Computed values

K3O3SeV (P21/m, #11) | r²SCAN shifted to the HSE06 gap | onset of direct absorption at 1 per μm 4.00 eV | calculated onset above band gap 0.06 eV | onset of direct absorption at 10 per μm 4.06 eV | direct absorption at 589 nm 0.00 per μm | efficiency of an ideal solar cell 0.5 μm thick by direct absorption 0.0 %
C5H9O4PS (Pna21, #33) | r²SCAN+rVV10 shifted to the HSE06 gap | onset of direct absorption at 1 per μm 6.80 eV | calculated onset above band gap 0.04 eV | onset of direct absorption at 10 per μm 6.93 eV | direct absorption at 589 nm 0.00 per μm | efficiency of an ideal solar cell 0.5 μm thick by direct absorption 0.0 %
F4Ti (P21/c, #14) | r²SCAN+rVV10 shifted to the HSE06 gap | onset of direct absorption at 1 per μm 6.95 eV | calculated onset above band gap 0.10 eV | onset of direct absorption at 10 per μm 7.14 eV | direct absorption at 589 nm 0.00 per μm | efficiency of an ideal solar cell 0.5 μm thick by direct absorption 0.0 %
Ba3MnS6Th (R-3c, #167) | r²SCAN+rVV10 shifted to the HSE06 gap | onset of direct absorption at 1 per μm 2.87 eV | calculated onset above band gap 0.12 eV | onset of direct absorption at 10 per μm 3.82 eV | direct absorption at 589 nm 0.00 per μm | efficiency of an ideal solar cell 0.5 μm thick by direct absorption 5.9 %
C20H14CdO10 (P-1) | r²SCAN+rVV10 shifted to the HSE06 gap | onset of direct absorption at 1 per μm 3.57 eV | calculated onset above band gap 0.04 eV | onset of direct absorption at 10 per μm 3.57 eV | direct absorption at 589 nm 0.00 per μm | efficiency of an ideal solar cell 0.5 μm thick by direct absorption 1.0 %
CdCl4Mn (R-3m, #166) | r²SCAN+U+rVV10 shifted to the HSE06 gap | onset of direct absorption at 1 per μm 5.53 eV | calculated onset above band gap 1.04 eV | onset of direct absorption at 10 per μm 6.05 eV | direct absorption at 589 nm 0.00 per μm | efficiency of an ideal solar cell 0.5 μm thick by direct absorption 0.0 %
Br2Cl6Zr (C2/c, #15) | r²SCAN+rVV10 shifted to the HSE06 gap | onset of direct absorption at 1 per μm 3.77 eV | calculated onset above band gap 0.35 eV | onset of direct absorption at 10 per μm 3.91 eV | direct absorption at 589 nm 0.00 per μm | efficiency of an ideal solar cell 0.5 μm thick by direct absorption 0.7 %
BiLi4S8Y3 (R-3m, #166) | r²SCAN shifted to the HSE06 gap | onset of direct absorption at 1 per μm 3.55 eV | calculated onset above band gap 0.72 eV | onset of direct absorption at 10 per μm 4.04 eV | direct absorption at 589 nm 0.00 per μm | efficiency of an ideal solar cell 0.5 μm thick by direct absorption 0.9 %
SmGdO2Cl2 (P4mm) | r²SCAN shifted to the HSE06 gap (remark: 4f levels left out) | onset of direct absorption at 1 per μm 6.24 eV | calculated onset above band gap 0.03 eV | onset of direct absorption at 10 per μm 6.36 eV | direct absorption at 589 nm 0.00 per μm | efficiency of an ideal solar cell 0.5 μm thick by direct absorption 0.0 %
ScNb3(PO4)6 (R3) | r²SCAN shifted to the HSE06 gap | onset of direct absorption at 1 per μm 4.61 eV | calculated onset above band gap 0.03 eV | onset of direct absorption at 10 per μm 4.72 eV | direct absorption at 589 nm 0.00 per μm | efficiency of an ideal solar cell 0.5 μm thick by direct absorption 0.0 %
Ca6Cl2IN3 (P-3m1, #164) | r²SCAN shifted to the HSE06 gap | onset of direct absorption at 1 per μm 3.54 eV | calculated onset above band gap 0.22 eV | onset of direct absorption at 10 per μm 3.97 eV | direct absorption at 589 nm 0.00 per μm | efficiency of an ideal solar cell 0.5 μm thick by direct absorption 1.0 %
Rb3Ca2PbBr9 (P-3m1) | r²SCAN+rVV10 shifted to the HSE06 gap | onset of direct absorption at 1 per μm 5.06 eV | calculated onset above band gap 0.23 eV | onset of direct absorption at 10 per μm 5.14 eV | direct absorption at 589 nm 0.00 per μm | efficiency of an ideal solar cell 0.5 μm thick by direct absorption 0.0 %